First-principles data

Calculations on DyAu3Ga2 [P6/mmm, No. 191] with MACE-MPA-0 (machine-learned potential) yield a lowest optical phonon at the zone centre (negative if imaginary) of -53.52 cm⁻¹.

With PET-OMat-S (machine-learned potential), we obtain for EuZn2GaSi [I4mm, No. 107] a lowest optical phonon at the zone centre (negative if imaginary) of 67.69 cm⁻¹.

Calculations on chalcopyrite CdGeP2 (-3% biaxial strain in the (110) plane) with MACE-MPA-0 (machine-learned potential) yield a lowest optical phonon at the zone centre (negative if imaginary) of 52.85 cm⁻¹.

With vdW-DF3-opt1, we obtain for AlPSiS [P3m1] a lowest optical phonon at the zone centre (negative if imaginary) of 91.39 cm⁻¹.

Calculations on InAlP2 [P-4m2, No. 115] (at 2 GPa) with LDA yield a lowest optical phonon at the zone centre (negative if imaginary) of 57.71 cm⁻¹.

Calculations on LaTi2Zn4 [I4/mmm] with PBEsol yield a lowest optical phonon at the zone centre (negative if imaginary) of 103.7 cm⁻¹, a resistivity from phonons at 300 K (in the basal plane) of 35.28 μΩ cm, a resistivity from phonons at 300 K (along c) of 15.30 μΩ cm, an electron-phonon coupling constant λ of 0.274 and an electrons' mean free path at 300 K of 5.881 nm.

With PBEsol, we obtain for Al4SnSiTe2 [I-4, No. 82] a lowest optical phonon at the zone centre (negative if imaginary) of 61.36 cm⁻¹.

With r²SCAN, we obtain for Ca3PbS4 [P4/mmm, No. 123] a lowest optical phonon at the zone centre (negative if imaginary) of 54.58 cm⁻¹, a mean electronic relative permittivity of 6.596 and a long-wavelength refractive index (mean over directions) of 2.568.

With BLYP, we obtain for RbCo2P2 [I4/mmm, No. 139] a lowest optical phonon at the zone centre (negative if imaginary) of 69.18 cm⁻¹.

With r²SCAN, we obtain for AgCuCdSnSeS3 [P1, No. 1] (-1.5% biaxial strain in the (010) plane) a lowest optical phonon at the zone centre (negative if imaginary) of 41.28 cm⁻¹.

With PBEsol, we obtain for BiAlTe3 [P2_1/m, No. 11] a lowest optical phonon at the zone centre (negative if imaginary) of 22.12 cm⁻¹.

Calculations on ZrSn2 [I4/mcm] (on the lattice of NbSn2) with PBEsol yield a lowest optical phonon at the zone centre (negative if imaginary) of 54.79 cm⁻¹.

With N12, we obtain for Ga3Al3P2Sb4 [P3m1] a lowest optical phonon at the zone centre (negative if imaginary) of 28.83 cm⁻¹.

Calculations on PbSiGe6 [I-4, No. 82] (+3% biaxial strain in the (001) plane, other dimensions held) with r²SCAN yield a lowest optical phonon at the zone centre (negative if imaginary) of 66.41 cm⁻¹.

Calculations on Ag3NbS2TeSe [Cm, No. 8] (-2% biaxial strain in the (001) plane) with r²SCAN yield a lowest optical phonon at the zone centre (negative if imaginary) of 37.34 cm⁻¹, a mean electronic relative permittivity of 5.631 and a long-wavelength refractive index (mean over directions) of 2.373.

Calculations on A15 Cr3Ge with CHGNet 0.3.0 (machine-learned potential) yield a lowest optical phonon at the zone centre (negative if imaginary) of 99.55 cm⁻¹.